DFT results

oxygen vacancy near the a-HfO2/a-InGaZnO4 interface, within a-HfO2, 5.7 Å beyond interface 1, first shell of 3 Hf
functional: TASK
remark: one site in one model; shallow levels aren't counted; a lower structure may be missing
thermodynamically stable charge state for all Fermi levels in the gap of amorphous InGaZnO4: 2 e

missing O atom with 2 F atoms added, near the boundary of amorphous Al2O3 on amorphous InGaZnO4, 0.6 Å deep in a-Al2O3, measured from interface 1
functional: HISS
remark: one site in one model; shallow levels aren't counted; includes a wider rearrangement of the stack
thermodynamically stable charge state for all Fermi levels in the gap of amorphous InGaZnO4: 0.00 e

near-interface Al_Ga with added H in a-SiO2/a-InGaZnO4 (model 2), 4.1 Å deep in a-InGaZnO4, measured from interface 1
functional: HSE06
remark: one site in one model; shallow levels aren't counted
thermodynamically stable charge state for all Fermi levels in the gap of amorphous InGaZnO4: 1 e